Bi substituting for Sn in stannite Cu2HgSnSe4 (I-42m) (1 in 5) was studied in N12 (remark: doubtful), where its ΔE_sub equals 0.88 eV.
Ti substituting for Ir in D019 WIr3 (P63/mmc) (1 in 18) was studied in DFT-r2SCAN, where its ΔE_sub equals -0.55 eV.
A S_As center (next to 4 In) in ordered In0.875Ga0.125P0.5As0.5 (Pmm2) (1 in 8) was studied in DFT-PBEsol (remark: doubtful), where its ΔE_sub equals -0.43 eV.
A Pt_Ni center in intermetallic CaNi4Ga8 (C2/m) (1 in 8) was studied in DFT-PBEsol, where its ΔE_sub equals -0.43 eV.
A Pb_In center in silver indium telluride (AgInTe2) (Pna21) (1 in 8) was studied in r2SCAN+rVV10 (remark: doubtful: it includes the strain energy of another functional's geometry), where its ΔE_sub equals 1.11 eV.
Within PET-OMat-S (machine-learned potential), an As_Ge center in zirconium nickel germanide (Zr4NiGe) (I422) (1 in 4) is found to have a ΔE_sub of -0.80 eV.
A Hg_Al center in intermetallic NbPd2Al (P4/mmm) (1 in 8) was studied in r2SCAN+SOC, where its ΔE_sub equals 2.02 eV.
A Cl_C center in rock-salt NbC (Fm-3m) (1 in 16) was studied in PET-MAD-S 1.6 (machine-learned potential), where its ΔE_sub equals 1.05 eV.
Ti substituting for V in C15 TaV2 (Fd-3m) (1 in 16) was studied in DFT-r2SCAN, where its ΔE_sub equals 0.72 eV.
Within DFT-PBEsol, Mo-site vanadium in niobium molybdenum germanide (NbMoGe4) (C2/m) (1 in 6) is found to have a ΔE_sub of 0.08 eV.
Within DFT-PBEsol, an Ag_Mg center (site 2 of 3) in magnesium antimonide (Mg7Sb) (P-6m2) (1 in 42) (remark: doubtful) is found to have a ΔE_sub of -0.24 eV.
Within optB86b-vdW, an As_Si center (site 6 of 6) in ordered Sn0.1Ge0.3Si0.6 (R3m) (1 in 42) (remark: doubtful: it includes the strain energy of another functional's geometry) is found to have a ΔE_sub of 0.56 eV.